crystal, space group, case, functional, computed band gap [eV]
ordered W0.75Mo0.25O3, "Pmm2, No. 25", (001) plane strained biaxially by +0.8%, HSE06, 1.43